DFT results

Formula  Space group  System  Method  Remark  Density of states N(E) averaged over approximately EF ± 0.4 eV [states/eV per atom]
Ti3NbGe8  C222  -  hybrid DFT (HSE06)  -  0.247
Si3C2Ge  P-4m2  V(Ge)⁰ center, 48-atom cell  DFT-PBEsol  doubtful  0.188